{"compound": "VMo2WSO7", "space_group": "Cm", "method": "r2SCAN", "remark": "doubtful: it includes the strain energy of another functional's geometry", "mixing energy relative to WMo2VS8 and WMo2VO8 in the Cm structure [meV/atom]": 34.18}